Li5SbO5 (C2/m) was studied in r2SCANh, where its ΔHf equals -2.04 eV per atom.

Ag2 Cl5 Pd1 (#2) was studied in r2SCAN meta-GGA, where its crystal density equals 4.53 g/cm^3, its formation energy with respect to competing phases equals 8 meV atom⁻¹ and its cohesive energy (E_coh) equals 2.67 eV per atom.

Cu2 Fe4 K4 O9 (#5) was studied in r2SCAN meta-GGA, where its max. atomic moment equals 3.50 μB, its μ_0M_s equals 0.00 T and its lowest energy among non-FM spin configurations, referenced to FM equals -415.4 meV per magnetic atom.

Cs2 Cu2 O4 Pd1 (#11) was studied in r2SCAN meta-GGA, where its crystal density equals 5.50 g/cm^3, its formation energy with respect to competing phases equals 41 meV atom⁻¹ and its cohesive energy (E_coh) equals 3.71 eV per atom.

Within r2SCAN+rVV10, Tl3PbF5 (P4/nmm) is found to have a theoretical energy band gap of 2.55 eV.

Within r2SCAN meta-GGA, Be9 Ga2 Nb2 Ni6 (#166) is found to have a crystal density of 6.42 g/cm^3, a formation energy with respect to competing phases of 146 meV atom⁻¹, a cohesive energy (E_coh) of 4.51 eV per atom and a N(EF) of 0.54 per eV per atom.

Within r2SCAN+U fit to orders, monoclinic La2CoMnO6 is found to have a magnon bandwidth from energy mapping of 133 meV, a θCW (fit to energies of magnetic configurations) of 379 K and a spin-wave stiffness D from energy mapping of 161 meV Å².

Cl5 O4 Rb5 (#12) was studied in r2SCAN+rVV10, where its net magnetization equals 0.00 μB/atom.

Be3 Eu1 Rh2 (#191) was studied in GGA-PBE, where its net magnetization equals 1.17 μB/atom.

KFe3OF8 (P4/mmm) was studied in r2SCAN+U, where its theoretical smallest direct band-gap energy Eg,dir equals 3.36 eV.

Ru4Rh3Pt9 (Pm-3m) was studied in r2SCAN meta-GGA, where its ΔHf equals 0.04 eV per atom.

La1 Pt1 (#63) was studied in GGA-PBE, where its crystal density equals 10.84 g/cm^3, its formation energy with respect to competing phases equals -91 meV atom⁻¹, its cohesive energy (E_coh) equals 6.05 eV per atom and its N(EF) equals 0.73 per eV per atom.

Within r2SCAN meta-GGA, H1 N1 Ti2 (#141) is found to have a crystal density of 4.89 g/cm^3, a cohesive energy (E_coh) of 5.34 eV per atom and a N(EF) of 0.48 per eV per atom.

Within r2SCAN meta-GGA, Cd1 Mg1 N12 (#82) is found to have an average volume per atom of 48.3 Å^3/atom.

Within r2SCAN meta-GGA, Ca2ThHfO6 (P21/c) is found to have a ΔHf of -3.62 eV per atom.

Within r2SCAN meta-GGA, As1 H1 Si1 (#33) is found to have a theoretical energy band gap of 0.44 eV.

Within r2SCAN meta-GGA, Li2As (Fm-3m) is found to have a ΔHf of -0.51 eV per atom.

Mo13 P9 U1 (#187) was studied in r2SCAN meta-GGA (remark: the magnetic order is undecided), where its max. atomic moment equals 1.92 μB, its μ_0M_s equals 0.07 T and its spin polarization ratio at the Fermi energy (absolute value) equals 11 %.

Within r2SCAN meta-GGA, Au1 Fe2 Mn1 (#225) is found to have a ΔHf of 0.22 eV per atom.

Within r2SCAN meta-GGA, LiTiO2 (Fd-3m) is found to have an average volume per atom of 9.0 Å^3/atom.

Ca1 La2 S4 (#55) (start: r²SCAN) was studied in G0W0 from r2SCAN, where its minimum direct gap from r²SCAN-based G₀W₀ equals 2.65 eV and its energy of the minimum direct gap above Eg in r²SCAN-based G₀W₀ equals 0.00 eV. In the lab, Ca1 La2 S4 (Th3P4 type, I-43d) shows a band gap of 2.7 eV (powder).

Rb3VO4 (I-43m) was studied in HSE06 hybrid DFT, where its theoretical smallest direct band-gap energy Eg,dir equals 5.54 eV.

Within r2SCAN meta-GGA, B3 Na3 O16 Si5 (#173) is found to have a ΔHf of -2.77 eV per atom.

Al1 H1 Pb1 Sr1 (#129) was studied in r2SCANh, where its crystal density equals 5.96 g/cm^3 and its formation energy with respect to competing phases equals 54 meV atom⁻¹.

Within r2SCAN meta-GGA, NaBiHf2O6 (Pmc21) is found to have a crystal density of 8.75 g/cm^3, a formation energy with respect to competing phases of 8 meV atom⁻¹ and a cohesive energy (E_coh) of 6.19 eV per atom.

cubic Laves phase HfV2 was studied in GGA-PBE, where its theoretical energy band gap equals 0.00 eV. Measurements on it find a band gap of 0 eV (C15 Laves (MgCu2 type), a metal, no gap).

Within r2SCAN+D4, I3 Li4 S2 Sb1 (#4) is found to have a net magnetization of 0.00 μB/atom.

Within r2SCAN meta-GGA, RbLi6Se3 (P-3m1) is found to have a N(EF) of 0.081 per eV per atom.

Ba1 F8 Sc2 (#65) was studied in r2SCAN meta-GGA, where its crystal density equals 3.08 g/cm^3 and its cohesive energy (E_coh) equals 5.77 eV per atom.

TiV2Ni7 (C2/m) was studied in r2SCAN meta-GGA, where its crystal density equals 8.21 g/cm^3, its formation energy with respect to competing phases equals 52 meV atom⁻¹, its cohesive energy (E_coh) equals 4.93 eV per atom and its N(EF) equals 0.52 per eV per atom.

Bi1 Nb1 O6 Si1 (#149) was studied in r2SCAN meta-GGA, where its theoretical energy band gap equals 2.42 eV.

Within r2SCAN meta-GGA, Co3 Pt1 (#25) is found to have a theoretical energy band gap of 0.00 eV.